## orthorhombic Nb$_{4}$V$_{3}$C$_{2}$N$_{5}$ in Imm2, no. 44
HSE results
largest on-site spin moment: 1.568 μ_B